Calculated properties

- gas-phase reaction GeMe3F → GeMe2F + Me: ωB97M(2)//PBE0-D3(BJ) BDE_298 348.0 kJ/mol
- isolated neutral Sb–Sb diatomic system, lowest electronic state found, classical scattering by the repulsive part of the potential, by centre-of-mass energy: scalar-relativistic r²SCAN (remark: not checked against measurements) σ$_m$ at 100 eV 5.67 Å², σ$_m$ at 300 eV 3.68 Å², σ$_m$ at 1000 eV 2.10 Å², σ$_m$ at 3000 eV 1.13 Å²
- low-density amorphous structure of InGaZnO$_4$ at 4.75 grams per cubic centimetre, O atom (bonded to 1 In and 2 Zn; 3.27 Å from the defect) at an O vacancy holding one H (charge +1; as H on metal; the missing O was bonded to 2 In and 1 Ga; nearest metals Ga at 1.9 Å, In at 2.4 Å, In at 2.9 Å, Zn at 3.3 Å and Zn at 4.0 Å): HSE06 on r²SCAN geometries (remark: such values missed their lab check; a learned potential made the glass) ¹⁷O QCC (C_Q) 5.98 MHz
- amorphous Ga-Zn-O with Ga:Zn = 5:1, Zn atom (bonded to 4 O; 3.28 Å from the defect) at interstitial H (charge -1; as H on metal; nearest metals Ga at 1.5 Å, Ga at 2.0 Å, Ga at 3.2 Å, Zn at 3.3 Å and Ga at 3.6 Å): HSE06 on r²SCAN geometries (remark: such values missed their lab check; a learned potential made the glass; usually not the lowest form at this charge; includes a lasting rearrangement of the glass) ⁶⁷Zn quadrupole coupling constant (C_Q) -14.1 MHz
- reaction Ti(CH3CH(CH3)O)* + H* → Ti* + CH3CH(CH3)OH* on Al-terminated Al3Ti(110): harmonic transition-state theory on rev-vdW-DF2 (remark: this method missed its lab check on barriers; only an estimate, as no saddle converged) common logarithm of the rate constant of the forward reaction in s⁻¹ per site, at 200 °C and unit coverages -9.9, common logarithm of the rate constant of the forward reaction in s⁻¹ per site, at 300 °C and unit coverages -5.9, common logarithm of the rate constant of the forward reaction in s⁻¹ per site, at 400 °C and unit coverages -3.0, log10 of the site-normalized backward rate constant in s⁻¹ at unit coverages, 300 °C 8.3
- WHCl$_5$ on W(110): RPBE//rev-vdW-DF2 (remark: the same calculation in rev-vdW-DF2 missed its lab check; a pose with a barely broken bond is lower; some starts fell apart, so it may be short-lived) formation energy with W(s), HCl(g) and H$_2$(g) as reference states -3.46 eV
- monoclinic HfO$_2$ (P2$_1$/c), N–F complex (N$_{\mathrm{O}}$–F$_{\mathrm{O}}$), charge +1, spin 1/2, on the O site with 3 Hf at a mean 2.08 Å and the O site with 3 Hf at a mean 2.08 Å, about C1 symmetry, nucleus: Hf with 6 O at 2.03 to 2.24 Å and 1 N at 2.18 Å, 2.18 Å from the atom with the most spin: r²SCAN on HSE06 geometries (remark: this charge is never the stable one; the isotropic part lacks core polarization) isotropic component of the ¹⁷⁷Hf hyperfine tensor -21.1 MHz, ¹⁷⁷Hf anisotropic hyperfine parameter b (A∥ = a + 2b) -0.55 MHz
- gas-phase dissociative ionization e⁻ + AlH(OEt) → Al(OEt) + H⁺ + 2 e⁻: CCSD(T)//ωB97X-D3(BJ) (remark: not checked against measurements) thermochemical onset at 0 K 15.02 eV